Computed values

formula	space group	method	theoretical energy band gap [eV]
AuPtCa₂	Amm2, No. 38	DFT (PBEsol)	0.00